DFT results

1. TaNbSb2 (Imm2), +0.8% biaxial strain in the (100) plane: PBEsol longest Nb bond length in the first coordination shell 2.780 Å, out-of-plane strain normal to (100) -1.009 %
2. hafnium titanium niobium nitride (HfTiNb2N4) (P2/m, monoclinic), +1% uniaxial strain along [010]: PBEsol longest Nb bond length in the first coordination shell 2.234 Å, average strain perpendicular to the loading direction -0.286 %
3. ordered Ta0.5Nb0.5P (C2, monoclinic), -1% biaxial strain in the (010) plane: PBE longest Nb bond length in the first coordination shell 2.533 Å, out-of-plane strain normal to (010) 0.943 %
4. NbVNi6 intermetallic (C2/m, monoclinic), +2% uniaxial strain along [001]: PBEsol longest Nb bond length in the first coordination shell 2.590 Å, average strain perpendicular to the loading direction -0.727 %
5. Nb2CSi (Pmmn, orthorhombic): PBE longest Nb bond length in the first coordination shell 2.391 Å
6. Nb3WO8 (Immm), at 20 GPa: PBEsol longest Nb bond length in the first coordination shell 2.037 Å, volumetric strain -6.291 %
7. TaNbCN (Pm, monoclinic), -1% biaxial strain in the (001) plane: PBEsol longest Nb bond length in the first coordination shell 2.241 Å, out-of-plane strain normal to (001) 0.606 %
8. NbW3 intermetallic (Cmmm, orthorhombic), -1.5% biaxial strain in the (001) plane: PBEsol longest Nb bond length in the first coordination shell 2.807 Å, out-of-plane strain normal to (001) 1.345 %